DFT results

## Ir4Pt5 (#139)
DFT (PBEsol) results
single-crystal elastic constant C33: 477.0 GPa
single-crystal elastic constant C44: 142.6 GPa
Poisson's ratio νH in the Hill approximation: 0.328
speed of sound (longitudinal, polycrystalline): 4.720 km/s
transverse elastic wave velocity in the polycrystal: 2.387 km/s
Debye temperature from elastic constants: 325.8 K

## Pt8V (#139)
DFT (PBEsol) results
single-crystal elastic constant C33: 385.0 GPa
single-crystal elastic constant C44: 127.6 GPa
Poisson's ratio νH in the Hill approximation: 0.343
speed of sound (longitudinal, polycrystalline): 4.562 km/s
transverse elastic wave velocity in the polycrystal: 2.229 km/s
Debye temperature from elastic constants: 304.1 K

## Ga2LaNi2Sc (#164)
DFT (PBEsol) results
single-crystal elastic constant C33: 117.2 GPa
single-crystal elastic constant C44: 6.62 GPa
Poisson's ratio νH in the Hill approximation: 0.406

## Al6CoSi2 (#189)
DFT (PBEsol) results
single-crystal elastic constant C33: 179.2 GPa
single-crystal elastic constant C44: 65.77 GPa
Poisson's ratio νH in the Hill approximation: 0.235

## Cd3Zn5Se4Te4 (R3m)
DFT (PBEsol) results
single-crystal elastic constant C33: 94.21 GPa
single-crystal elastic constant C44: 17.12 GPa
Poisson's ratio νH in the Hill approximation: 0.330

## BeNa2Se4Sn (#121)
DFT (PBEsol) results
single-crystal elastic constant C33: 67.16 GPa
single-crystal elastic constant C44: 1.05 GPa
maximum zone-centre phonon frequency ω_max of the modelled cell: 511.1 1/cm
Poisson's ratio νH in the Hill approximation: 0.414

## Zr4MoGa3 (I4/mcm)
DFT (PBEsol) results
single-crystal elastic constant C33: 219.5 GPa
single-crystal elastic constant C44: 33.33 GPa
maximum zone-centre phonon frequency ω_max of the modelled cell: 243.8 1/cm
Poisson's ratio νH in the Hill approximation: 0.328
speed of sound (longitudinal, polycrystalline): 5.195 km/s
transverse elastic wave velocity in the polycrystal: 2.628 km/s

## GaHg2V (#123)
DFT (PBEsol) results
single-crystal elastic constant C33: 151.3 GPa
single-crystal elastic constant C44: 51.52 GPa
Poisson's ratio νH in the Hill approximation: 0.338
speed of sound (longitudinal, polycrystalline): 3.715 km/s
transverse elastic wave velocity in the polycrystal: 1.839 km/s
Debye temperature from elastic constants: 237.8 K

## MoNb2Si2 (#127)
DFT (PBEsol) results
single-crystal elastic constant C33: 307.2 GPa
single-crystal elastic constant C44: 154.3 GPa
Poisson's ratio νH in the Hill approximation: 0.254
speed of sound (longitudinal, polycrystalline): 7.240 km/s
transverse elastic wave velocity in the polycrystal: 4.155 km/s
Debye temperature from elastic constants: 556.1 K

## NbSc2Si2 (#127)
DFT (PBEsol) results
single-crystal elastic constant C33: 157.8 GPa
single-crystal elastic constant C44: 100.1 GPa
Poisson's ratio νH in the Hill approximation: 0.211
speed of sound (longitudinal, polycrystalline): 7.277 km/s
transverse elastic wave velocity in the polycrystal: 4.402 km/s
Debye temperature from elastic constants: 558.9 K

## YScAl2N4 (R3m)
DFT (PBEsol) results
single-crystal elastic constant C33: 480.1 GPa
single-crystal elastic constant C44: 137.6 GPa
Poisson's ratio νH in the Hill approximation: 0.237
speed of sound (longitudinal, polycrystalline): 9.016 km/s
transverse elastic wave velocity in the polycrystal: 5.290 km/s
Debye temperature from elastic constants: 797.2 K

## BaO3Pd (#186)
DFT (PBEsol) results
single-crystal elastic constant C33: 199.3 GPa
single-crystal elastic constant C44: 11.85 GPa
Poisson's ratio νH in the Hill approximation: 0.321
speed of sound (longitudinal, polycrystalline): 4.040 km/s
transverse elastic wave velocity in the polycrystal: 2.073 km/s
Debye temperature from elastic constants: 281.5 K

## Sc2Te3 (R-3c)
DFT (r2SCAN) results
single-crystal elastic constant C33: 87.17 GPa
single-crystal elastic constant C44: 33.26 GPa
Poisson's ratio νH in the Hill approximation: 0.283
speed of sound (longitudinal, polycrystalline): 4.113 km/s
transverse elastic wave velocity in the polycrystal: 2.262 km/s
Debye temperature from elastic constants: 240.2 K

## BiP2Sr4 (#122)
HSE03 results
single-crystal elastic constant C33: 79.82 GPa
single-crystal elastic constant C44: 9.49 GPa
Poisson's ratio νH in the Hill approximation: 0.340

## Mg5Sc4 (#139)
DFT (PBEsol) results
single-crystal elastic constant C33: 69.41 GPa
single-crystal elastic constant C44: 44.30 GPa
Poisson's ratio νH in the Hill approximation: 0.341

## Ba5Ga (#123)
DFT (PBEsol) results
single-crystal elastic constant C33: 14.76 GPa
single-crystal elastic constant C44: 8.65 GPa
Poisson's ratio νH in the Hill approximation: 0.234
speed of sound (longitudinal, polycrystalline): 2.201 km/s
transverse elastic wave velocity in the polycrystal: 1.296 km/s
Debye temperature from elastic constants: 116.8 K

## In4Ir2Y3 (#174)
DFT (PBEsol) results
single-crystal elastic constant C33: 109.5 GPa
single-crystal elastic constant C44: 62.51 GPa
Poisson's ratio νH in the Hill approximation: 0.319

## CCr2N3W2 (#187)
DFT (PBEsol) results
single-crystal elastic constant C33: 841.3 GPa
single-crystal elastic constant C44: 180.4 GPa
Poisson's ratio νH in the Hill approximation: 0.248

## MoRuV (#129)
DFT (PBEsol) results
single-crystal elastic constant C33: 401.3 GPa
single-crystal elastic constant C44: 94.29 GPa
Poisson's ratio νH in the Hill approximation: 0.317
speed of sound (longitudinal, polycrystalline): 6.429 km/s
transverse elastic wave velocity in the polycrystal: 3.330 km/s
Debye temperature from elastic constants: 461.1 K

## InPt8 (#139)
DFT (r2SCAN) results
single-crystal elastic constant C33: 310.9 GPa
single-crystal elastic constant C44: 81.79 GPa
Poisson's ratio νH in the Hill approximation: 0.377
speed of sound (longitudinal, polycrystalline): 4.129 km/s
transverse elastic wave velocity in the polycrystal: 1.835 km/s
Debye temperature from elastic constants: 246.4 K

## CrMo4V4 (#139)
DFT (PBEsol) results
single-crystal elastic constant C33: 429.8 GPa
single-crystal elastic constant C44: 69.28 GPa
Poisson's ratio νH in the Hill approximation: 0.330
speed of sound (longitudinal, polycrystalline): 6.552 km/s
transverse elastic wave velocity in the polycrystal: 3.297 km/s
Debye temperature from elastic constants: 459.4 K

## MgAuCu2 (I4/mmm)
DFT (PBEsol) results
single-crystal elastic constant C33: 153.5 GPa
single-crystal elastic constant C44: 73.90 GPa
Poisson's ratio νH in the Hill approximation: 0.335

## AuInZr (#189)
DFT (PBEsol) results
single-crystal elastic constant C33: 163.6 GPa
single-crystal elastic constant C44: 74.40 GPa
Poisson's ratio νH in the Hill approximation: 0.315
speed of sound (longitudinal, polycrystalline): 4.329 km/s
transverse elastic wave velocity in the polycrystal: 2.251 km/s
Debye temperature from elastic constants: 275.4 K

## SrCuNiP2 (I-4m2)
DFT (PBEsol) results
single-crystal elastic constant C33: 167.9 GPa
single-crystal elastic constant C44: 94.75 GPa
Poisson's ratio νH in the Hill approximation: 0.220
speed of sound (longitudinal, polycrystalline): 5.897 km/s
transverse elastic wave velocity in the polycrystal: 3.533 km/s
Debye temperature from elastic constants: 468.3 K